Computed values

formula & symmetry & method & shear modulus μ [GPa] & E [GPa] & negative ratio of transverse to axial strain & calculated density [g/cm^3] & hydrostatic bulk modulus [GPa] & elastic anisotropy index Aᵁ \\
\hline
CaScCu$_{2}$Si$_{2}$ & P$\bar{3}$m1 & r2SCAN & 54.1 & 133 & 0.23 & 4.22 & 79.4 & 0.96 \\